formula, symmetry, case, functional, remark, result
CH₃NH₂ adsorbed on the Al/Co-terminated CoAl(110) surface, -, -, rev-vdW-DF2, -, ΔZPE of adsorption 0.09 eV; net QTAIM charge on the adsorbate 0.08 e; work function change upon adsorption at one adsorbate per 0.91 nm² -0.99 eV; highest unscaled harmonic adsorbate frequency ω_max 3371 1/cm
4H-SiC, -, "interstitial B atom, net spin 0 μB at charge +3 and 1 μB at charge +2, in a metastable form at charge +2", HISS, -, mass-weighted atomic displacement between the relaxed +3 and +2 charge states 2.67 amu^½ Å; peak atomic displacement for the +3/+2 charge-state pair 0.68 angstrom
non-crystalline In–Ga–Zn oxide with [In]:[Ga]:[Zn] = 10:1:1, -, "O atom (bonded to 3 In and 1 Ga at 1.89 to 2.23 Å), defect-free, quenched sample 2", LAK on r²SCAN geometries, "such values missed their lab check; a learned potential made the glass; the sign means little, as η is near 1", ¹⁷O quadrupole coupling constant (C_Q) -1.64 MHz
gas-phase reaction MoCl4(NCMe)2 → MoCl4(NCMe) + MeCN, -, NCMe: acetonitrile, ωB97M-V//PBE0-D3(BJ), this method missed its lab check, "reaction enthalpy for bond cleavage at 298 K 46.8 kJ/mol; free energy change ΔG for the reaction at 298 K, 1 bar 4 kJ/mol; free energy change ΔG for the reaction at 500 K, 1 bar -28 kJ/mol; free energy change ΔG for the reaction at 700 K, 1 bar -58 kJ/mol"
Mg in place of one Ta atom 0.8 Å below the Si-terminated TaSi2(10-12) surface, -, -, RPBE on rescaled rev-vdW-DF2 geometries, the same calculation in rev-vdW-DF2 missed its lab check on pure metals, substitution energy of Mg for Ta relative to bulk Mg and bulk Ta 1.03 eV; segregation energy ΔE_seg referenced to a like site 4.2 Å beneath the surface (negative values favour this site) -1.77 eV
"Cl adsorbed on clean Ir(111), coverage 1.3 nm⁻²", -, "reaction 1/2 Cl2(g) → Cl(surface), 0.76 nm² cell", r²SCAN+rVV10, this method missed its lab check, mean energy change of the reaction on going from zero to this coverage -2.07 eV
beta-Si₃N₄, -, "interstitial O atom neighboring substitutional Ge on the Si site, charge -1, spin 1/2, about C1 symmetry, nucleus: Si with 4 N at 1.72 to 1.75 Å, 2.98 Å from the atom with the most spin", HSE06 hybrid DFT, this charge is never the stable one; the isotropic part lacks core polarization, Si-29 contact hyperfine constant 1.32 MHz; anisotropic part b of the silicon-29 hyperfine interaction (where A∥ = a + 2b) -0.59 MHz
glassy InGaZnO₄, -, "O atom (neighbours Ga at 1.89 Å (which has 4 O), Ga at 1.91 Å (5 O), Zn at 2.02 Å (4 O); 2.48 Å from the defect) at interstitial H (charge -1; as H on metal; nearest metals Zn at 1.6 Å, Ga at 1.7 Å, Zn at 3.0 Å, Zn at 3.2 Å and Ga at 3.3 Å)", r2SCAN meta-GGA, "not checked against measurements; a learned potential made the glass; usually not the lowest form at this charge; without the cell's charged background, about 0.2 eV higher per unit of positive charge; with the core hole its sign may differ", initial-state O 1s binding energy relative to the average for oxygen in the defect-free film -0.12 eV; change in the atom's initial-state O 1s binding energy on introducing the defect -0.48 eV
the gas-phase ion-pair formation e⁻ + TeO3 → TeO2⁺ + O⁻ + e⁻, -, -, r²SCAN-D4//ωB97X-D3(BJ), not checked against measurements, 0 K thermochemical limit for the reaction 11.16 eV
cyclo[CH(O)CHCHCHCH]_ads → Cp_ads + O_ads on the (0001) facet of Co, -, -, harmonic transition-state theory on optB88-vdW//rev-vdW-DF2, the same calculation in rev-vdW-DF2 missed its lab check on barriers, log10 of the forward rate constant in s⁻¹ at 200 °C 10.0; log10 of the forward rate constant in s⁻¹ at 300 °C 10.6; log10 of the forward rate constant in s⁻¹ at 400 °C 11.0; log10 of the reverse reaction rate per site in s⁻¹ at unit coverages and 300 °C -0.5
an interstitial O2 molecule in amorphous Ga-Zn oxide (Ga:Zn = 5:1), -, "at a site beside a void where it rests at charge 0 as a triplet O2 molecule, with O bonded to no metal, and O bonded to no metal", HSE06 (relaxed in HSE06), "a learned potential made the glass; not checked against measurements, and a related check on crystals missed; one site in one model", (2-/0) charge transition level below the CBM 1.09 eV; (-/0) charge transition level below the CBM 1.31 eV; (2-/-) charge transition level below the CBM 0.87 eV
HfCl₄ on amorphous Ta₂O₅ with 4.7 OH/nm², -, "coverage 0.79 per nm², intact", rev-vdW-DF2//r²SCAN+rVV10, "not checked against measurements; distant slab atoms move, so it may depend on the cell's size; one small patch, and a learned potential made the glass; the surface is metastable, as it has a lower form", "energy of adsorption, negative when adsorption is favorable -1.84 eV"
hexagonal GaN, -, "interstitial N neighboring interstitial N, charge +1, spin 1/2, about C1 symmetry, nucleus: N with 1 N at 1.39 Å and 3 Ga at 1.95 to 2.05 Å, 1.39 Å from the atom with the most spin", DD-PBE0 on HSE06 geometries, -, a_iso(¹⁴N) 5.32 MHz; b(¹⁴N) in A∥ = a + 2b 3.10 MHz; ¹⁴N nuclear quadrupole coupling constant 4.26 MHz; spin density integrated over the atom's Voronoi cell 0.053 electrons
the gas-phase dissociative electron attachment e⁻ + MoMeF5 → MoF5 + CH3⁻, -, -, CCSD(T)//ωB97X-D3(BJ), not checked against measurements; some of this molecule's thresholds have a large triples correction, 0 K thermochemical limit for the reaction 1.03 eV
gaseous WMe4⁻, -, "doublet, anion of: tetramethyltungsten", ωB97X-D3(BJ), -, Hirshfeld charge q(W) 0.23 e; net Hirshfeld charge of each methyl (CH3) ligand -0.31 e; Hirshfeld ρs(W) 0.82; Hirshfeld spin population ρ_spin of each coordinated methyl group 0.04
amorphous In-Ga-Zn oxide (In:Ga:Zn = 1:3:2), -, "O atom (bonded to 1 Ga and 2 Zn; 2.65 Å from the defect) at interstitial H (charge -1; as H on metal; nearest metals Ga at 1.6 Å, Ga at 2.5 Å, Zn at 2.8 Å, Zn at 2.9 Å and Zn at 3.4 Å)", r2SCAN meta-GGA, such values missed their lab check; a learned potential made the glass; usually not the lowest form at this charge; includes a lasting rearrangement of the glass, ¹⁷O quadrupole coupling constant (C_Q) 4.38 MHz; quadrupolar asymmetry parameter ηQ 0.20
hexagonal BN, -, interstitial Ti atom, HSE06 hybrid DFT, a lower state may be missing; this method missed its lab check on levels, "ZPL position for electron capture by a center of charge +2 3.90 eV; relaxation energy E_rel (electron capture, initial charge +2) 0.30 eV; mean phonon energy of the q → q − 1 electron-capture transition with q = +2 133 meV; lower-bound Huang-Rhys factor for capture of an electron by the defect with charge +2 2.3; classical electron capture barrier ΔEb (initial charge +2) 10.70 eV; peak emission energy Eem for electron capture at charge +2 (if radiative) 3.60 eV"
a-In-Zn-O (cation ratio In:Zn = 1:3), -, "Zn atom (bonded to 5 O; to 4 O without the defect; 3.61 Å from the defect) at an O vacancy (charge +2; the missing O was bonded to 1 In and 3 Zn; nearest metals Zn at 2.0 Å, Zn at 2.3 Å, In at 2.6 Å, Zn at 2.7 Å and Zn at 3.3 Å)", LAK on r²SCAN geometries, such values missed their lab check; a learned potential made the glass, C_Q (e²qQ/h) of ⁶⁷Zn -13.4 MHz
Si-N bond-breaking reaction between the SiON model cluster Si(OSiH₃)(NH₂)₂-NHSiH₃ and water in aqueous solution, -, "3 further explicit waters, in pure water, associative path", ωB97M-V/SMD//B3LYP-D4, this method missed its lab check, electronic energy of the third intermediate (an adduct) with respect to the isolated reactants -46.7 kJ/mol; electronic energy of the fourth saddle point (Si–N dissociation step) relative to the separated-reactant asymptote -36.9 kJ/mol; electronic energy of the exit-channel complex relative to the separated-reactant asymptote -97.4 kJ/mol
clean (0001) surface of ruthenium, -, "reaction HfCp(NMe2)3 → Hf(C5H5)(NMe2)2* + NMe2* (HfCp(NMe2)3 = (cyclopentadienyl)tris(dimethylamido)hafnium) at a full inhibitor layer of hexanethiol (bound by HexSH → C6H13S* + ½ H2; 5.7 per nm²), less one molecule per cell,, 1.57 nm² cell", rev-vdW-DF2//r²SCAN+rVV10, "not checked against measurements; a structure isn't fully relaxed; from a constrained structure, not a true saddle; the inhibitors move aside, over an unknown barrier", "apparent activation energy relative to the separated reactants 5.15 eV; surface reaction barrier starting from the adsorbed state 5.80 eV; shift of the transition-state energy by the inhibitor, inhibited less uninhibited surface, each at its best site 6.92 eV"
ScGe, Cmcm, "(011) top surface, current along [100], single crystal with fully diffuse surfaces", r²SCAN + a Boltzmann size-effect model, not checked against measurements; its bulk resistivity comes from a calculation that missed its lab check, thin-film resistivity at 295 K and 5 nm thickness 156 μΩ-cm; thin-film resistivity at 295 K and 10 nm thickness 107 μΩ-cm; thin-film resistivity at 295 K and 20 nm thickness 83.6 μΩ-cm
interstitial O₂ in a-Ga₂O₃, -, "charge -2, as a peroxide ion, with O bonded to Ga at 1.89 Å, Ga at 2.32 Å, and O bonded to Ga at 1.95 Å, Ga at 2.11 Å", r2SCAN meta-GGA, a learned potential made the glass, bond distance R_O–O 1.483 angstrom; highest harmonic wavenumber of the defect with the host atoms frozen 880 1/cm; mean Bader atomic charge QB of the specified O atoms -0.70 e
gas-phase dissociation Ru(Me-amd)(CO)2 → Ru(Me-amd)(CO) + CO, -, "Me-amd: N,N'-dimethylacetamidinato", ωB97M-V//ωB97X-D3(BJ), not checked against measurements; far from the other functionals, bond dissociation energy (BDE) at 0 K 2.11 eV
gaseous IF3⁺, -, "doublet, cation of: iodine trifluoride", ωB97X-D3(BJ), -, harmonic vibrational frequency of mode 1 of 6 (ascending order) 117 1/cm; harmonic vibrational frequency of mode 2 of 6 (ascending order) 230 1/cm; harmonic vibrational frequency of mode 3 of 6 (ascending order) 337 1/cm; harmonic vibrational frequency of mode 4 of 6 (ascending order) 670 1/cm; harmonic vibrational frequency of mode 5 of 6 (ascending order) 699 1/cm; harmonic vibrational frequency of mode 6 of 6 (ascending order) 757 1/cm
amorphous In2O3, -, "O atom (bonded to 3 In at 2.12 to 2.15 Å), defect-free, quenched sample 2", LAK on r²SCAN geometries, such values missed their lab check; a learned potential made the glass, ¹⁷O quadrupole coupling constant (C_Q) 4.20 MHz
"bare Ge(100), with buckled dimers (p(2×2))", -, "C atom (bonded to 2 H, O and C) of intact adsorbed EtOH, coverage 0.78 per nm²", r²SCAN ΔSCF on r²SCAN+rVV10 geometries, not checked against measurements, "initial-state part of the C 1s shift (relative to C bonded to 2 H, O and C in gaseous EtOH) 1.58 eV"
gas-phase reaction Si(CH3)3(N(CH3)2) + cyclo[NHSiH2NHSiH2] → Si(CH3)3(NHSiH2NHSiH2N(CH3)2), -, second reactant: a molecular model of a silazane ring of two Si; surface modeled: silicon nitride, ωB97X-D3(BJ), -, Hirshfeld charge on the less positive Si at the reaction site in the product 0.39 e; Hirshfeld charge on the more positive Si at the reaction site in the product 0.43 e
amorphous SiO₂ surface with an OH density of 4.1 nm⁻², -, "reaction [C7H17NO2Si]H* + Ru(EtCp)2 → [C7H17NO2Si]Ru(EtCp)* + EtCpH (Ru(EtCp)2 = bis(ethylcyclopentadienyl)ruthenium) at a full inhibitor layer of (3-aminopropyl)triethoxysilane (bound by APTES + H* → SiC7H18NO2* + C2H6O; 1.4 per nm²), less one molecule per cell,, 1.45 nm² cell, gas at 10 Pa", transition-state theory on HSE06-D3(BJ)//r²SCAN+rVV10, not checked against measurements; an unconfirmed saddle; one patch of a glass that a learned potential made; the slab has a lower form; with estimated vibrations, base-10 logarithm of the unimolecular rate constant from the adsorbed state in s⁻¹ at 250 °C -20.4
dissociation of an isolated HfCl(NH₂)₂ molecule into Hf(NH₂)₂ and Cl⁻ upon capture of a free electron, -, -, CCSD(T)//ωB97X-D3(BJ), not checked against measurements; the spin-orbit correction may lower a closed shell slightly too much, 0 K thermochemical limit for the reaction 1.54 eV
one gallium atom on an unsupported 1T-phase PtS₂ monolayer with one sulfur vacancy on the upper side, -, -, HSE06+rVV10 on r²SCAN+rVV10 geometries, "not checked against measurements; a trap on the path costs more to leave; from below, a trap on the path costs more to leave", "energy barrier for penetration through the sheet from above, measured from the landing site 1.39 eV; energy barrier for penetration through the sheet from below, measured from the landing site 1.08 eV"
clean α-Al₂O₃(0001) surface, -, "reaction Al* + HfCl4(g) → [1 Hf in Al's place, with 1 Cl adsorbed]* + AlCl3(g) at a top Al atom (originally bonded to 3 O), 1.37 nm² cell", RPBE//r²SCAN+rVV10, not checked against measurements, calculated reaction energy of the conversion reaction -0.37 eV
CdTe, F-43m, "I_Te at the ISF on the (111) plane, charge +1", HSE06 on r²SCAN geometries, not checked against measurements, "dopant segregation energy at the site closest to the fault plane, taken from the side of the polar fault with the lower dopant energy, negative values meaning segregation is favored -0.002 eV; dopant segregation energy at the most favorable site near the fault, taken from the side of the polar fault with the lower dopant energy, negative values meaning segregation is favored -0.006 eV"